Calculated properties

- Ba2GdTaO6 (Fm-3m): DFT (r2SCAN) site moments (Gd) 6.83 μB
- NH4CuPO4·H2O (Pmn21): r²SCAN+U+rVV10 site moments (Cu) 0.77 μB